## (100) ordered InAs0.2Sb0.8 surface (I-4), film thickness 5.1 Å
WC results
calculated band gap: 0.21 eV